Task: estimate the HSE result for SnNbTeS2Se (space group #8).
Answer: near-Fermi-level density of states (DOS, window half-width ≈ 0.4 eV) 0.302 states/eV per atom

Q: What does GGA-PBEsol give for V11Cr intermetallic (space group #65)?
A: The near-Fermi-level density of states (DOS, window half-width ≈ 0.4 eV) is 1.515 states/eV per atom.

Q: What does r²SCAN give for chromium vanadium selenide (Cr4VSe8) (space group #164)?
A: The near-Fermi-level density of states (DOS, window half-width ≈ 0.4 eV) is 0.426 states/eV per atom, the spin polarization near the Fermi level is 77.82 % and the maximum local spin moment is 3.038 μB.

Task: estimate the GGA-PBEsol result for Zr6CN5 (space group #12) (+1% axial strain in the [010] direction).
Answer: near-Fermi-level density of states (DOS, window half-width ≈ 0.4 eV) 0.287 states/eV per atom, ΔE vs. the undeformed cell 1.402 meV atom⁻¹ and stress along the uniaxial loading direction (positive for tension) 3.886 GPa

Q: What does LAK give for NiPtAuZn intermetallic (space group #123) (without spin polarization)?
A: The near-Fermi-level density of states (DOS, window half-width ≈ 0.4 eV) is 0.803 states/eV per atom.

Task: estimate the HSE result for CoScBC (space group #26).
Answer: near-Fermi-level density of states (DOS, window half-width ≈ 0.4 eV) 0.318 states/eV per atom

Q: What does HSE give for Pd5Bi intermetallic (space group #67) (uniaxial strain ∥ [100]: +2.25%, transverse dimensions constant)?
A: The near-Fermi-level density of states (DOS, window half-width ≈ 0.4 eV) is 0.416 states/eV per atom, the ΔE vs. the undeformed cell is 5.025 meV atom⁻¹ and the stress along the uniaxial loading direction (positive for tension) is 4.268 GPa.

Task: estimate the r2SCAN+D3(BJ) result for ordered WTe1.75S0.25 (space group #6) (+0.75% (001) biaxial strain).
Answer: near-Fermi-level density of states (DOS, window half-width ≈ 0.4 eV) 0.239 states/eV per atom, ΔE vs. the undeformed cell 1.604 meV atom⁻¹ and direction-averaged in-plane stress σip (positive for tension) 1.299 GPa

Task: estimate the GGA-PBEsol result for Ni3PdTi2HfP4 (space group #6).
Answer: near-Fermi-level density of states (DOS, window half-width ≈ 0.4 eV) 0.378 states/eV per atom, polycrystalline shear modulus in the Voigt-Reuss-Hill approximation 87.48 GPa, Young's modulus (Voigt–Reuss–Hill average) 225.2 GPa, polycrystalline Poisson's ratio ν (Hill average) 0.287, vL (polycrystal) 6.290 km s⁻¹ and transverse acoustic velocity vT in polycrystalline form 3.439 km s⁻¹

Q: What does LDA give for vanadium monoxide (space group #166) (R-3m symmetry prior to optimization)?
A: The near-Fermi-level density of states (DOS, window half-width ≈ 0.4 eV) is 0.693 states/eV per atom.

Task: estimate the GGA-PBEsol result for ordered Zr4CuAs0.5P0.5 (space group #83) (pressurized to 10 GPa).
Answer: near-Fermi-level density of states (DOS, window half-width ≈ 0.4 eV) 0.832 states/eV per atom

Q: What does GGA-PBEsol give for ordered Cu2PbSe0.5S0.5Te2 (space group #8)?
A: The near-Fermi-level density of states (DOS, window half-width ≈ 0.4 eV) is 0.545 states/eV per atom.

Q: What does GGA-PBEsol give for Ge6Si5C3 (space group #8) (+2% axial strain in the [001] direction)?
A: The near-Fermi-level density of states (DOS, window half-width ≈ 0.4 eV) is 0.114 states/eV per atom, the ΔE vs. the undeformed cell is 2.809 meV atom⁻¹ and the stress along the uniaxial loading direction (positive for tension) is 2.823 GPa.

Q: What does LDA give for W6Os7 intermetallic (space group #166) (lattice parameters set to W6Fe7 values)?
A: The near-Fermi-level density of states (DOS, window half-width ≈ 0.4 eV) is 0.640 states/eV per atom.

Q: What does GGA-PBEsol give for ZrW2 intermetallic (space group #194) (lattice parameters set to TiW2 values)?
A: The near-Fermi-level density of states (DOS, window half-width ≈ 0.4 eV) is 0.564 states/eV per atom, the polycrystalline shear modulus in the Voigt-Reuss-Hill approximation is 96.71 GPa, the Young's modulus (Voigt–Reuss–Hill average) is 261.5 GPa, the C11 is 449.8 GPa, the C12 is 223.5 GPa and the C13 is 217.8 GPa.

Task: estimate the GGA-PBEsol result for strontium yttrium sulfide (SrY2S3) (space group #164) (ordering with P-3m1 symmetry, 17% of pairs unlike).
Answer: near-Fermi-level density of states (DOS, window half-width ≈ 0.4 eV) 0.330 states/eV per atom and total energy with respect to the P-3m1 configuration with 33% unlike-atom pairs 7.454 meV atom⁻¹

Q: What does r²SCAN give for NiPtZn10 (space group Imm2)?
A: The near-Fermi-level density of states (DOS, window half-width ≈ 0.4 eV) is 0.272 states/eV per atom.

Q: What does r²SCAN give for CmPd3 (space group #221) (-1.5% axial strain in the [110] direction)?
A: The near-Fermi-level density of states (DOS, window half-width ≈ 0.4 eV) is 0.417 states/eV per atom, the maximum local spin moment is 6.742 μB, the ΔE vs. the undeformed cell is 2.061 meV atom⁻¹ and the stress along the uniaxial loading direction (positive for tension) is -2.509 GPa.

Task: estimate the AM05 result for GeGa4Se7 (space group #164).
Answer: near-Fermi-level density of states (DOS, window half-width ≈ 0.4 eV) 0.234 states/eV per atom

Task: estimate the GGA-PBEsol result for Ni3Pd (space group I4/mmm) (no spin).
Answer: near-Fermi-level density of states (DOS, window half-width ≈ 0.4 eV) 2.269 states/eV per atom and total energy relative to the FM-initialised calculation 63.94 meV per Ni atom

Task: estimate the HSE result for Ag3AuIn8 intermetallic (space group #89).
Answer: near-Fermi-level density of states (DOS, window half-width ≈ 0.4 eV) 0.316 states/eV per atom

Task: estimate the r²SCAN result for HfRhPb intermetallic (space group #62) (lattice parameters set to HfRhGe values).
Answer: near-Fermi-level density of states (DOS, window half-width ≈ 0.4 eV) 0.438 states/eV per atom, polycrystalline shear modulus in the Voigt-Reuss-Hill approximation 71.39 GPa, Young's modulus (Voigt–Reuss–Hill average) 198.2 GPa, polycrystalline Poisson's ratio ν (Hill average) 0.388, vL (polycrystal) 4.862 km s⁻¹ and transverse acoustic velocity vT in polycrystalline form 2.077 km s⁻¹

Task: estimate the r²SCAN result for In5Al3N4As4 (space group R3m) (on the lattice of Ga5Al3N4As4).
Answer: near-Fermi-level density of states (DOS, window half-width ≈ 0.4 eV) 0.072 states/eV per atom

Task: estimate the HSE06+D3(BJ) result for C8H6N2O2Te4 (space group #2).
Answer: near-Fermi-level density of states (DOS, window half-width ≈ 0.4 eV) 0.057 states/eV per atom

Q: What does vdW-DF-cx give for orthorhombic Al6Mn?
A: The near-Fermi-level density of states (DOS, window half-width ≈ 0.4 eV) is 0.332 states/eV per atom.

Q: What does r2SCAN+D3(BJ) give for TaPtTe5 (space group Cmcm) (+1.5% biaxial strain in the (010) plane)?
A: The near-Fermi-level density of states (DOS, window half-width ≈ 0.4 eV) is 0.288 states/eV per atom, the ΔE vs. the undeformed cell is 5.781 meV atom⁻¹ and the direction-averaged in-plane stress σip (positive for tension) is 2.130 GPa.

Q: What does r²SCAN give for CeAgCd2 intermetallic (space group #131)?
A: The near-Fermi-level density of states (DOS, window half-width ≈ 0.4 eV) is 0.864 states/eV per atom, the spin polarization near the Fermi level is 34.70 % and the maximum local spin moment is 1.214 μB.

Q: What does TASK give for TiCo2 intermetallic (space group #141) (remark: doubtful)?
A: The near-Fermi-level density of states (DOS, window half-width ≈ 0.4 eV) is 0.736 states/eV per atom, the spin polarization near the Fermi level is -66.85 % and the maximum local spin moment is 1.105 μB.

Q: What does GGA-PBEsol give for ordered WFe3Si0.5Ge1.5 (space group #107) (-1.2% (001) biaxial strain)?
A: The near-Fermi-level density of states (DOS, window half-width ≈ 0.4 eV) is 0.691 states/eV per atom, the ΔE vs. the undeformed cell is 4.665 meV atom⁻¹ and the direction-averaged in-plane stress σip (positive for tension) is -5.141 GPa.

Task: estimate the BEEF-vdW result for Al3CuLiNiY3 (space group #190) (+1.6% (0001) biaxial strain).
Answer: near-Fermi-level density of states (DOS, window half-width ≈ 0.4 eV) 0.811 states/eV per atom

Q: What does r²SCAN give for Fe2As2O7 (space group #14) (lattice parameters set to Fe2P2O7 values)?
A: The near-Fermi-level density of states (DOS, window half-width ≈ 0.4 eV) is 0.214 states/eV per atom, the spin polarization near the Fermi level is -94.59 % and the maximum local spin moment is 3.634 μB.

Q: What does LDA give for Sn2CrTe2F2 (space group P-4m2) (remark: not the ground state)?
A: The near-Fermi-level density of states (DOS, window half-width ≈ 0.4 eV) is 0.560 states/eV per atom and the maximum local spin moment is 3.983 μB.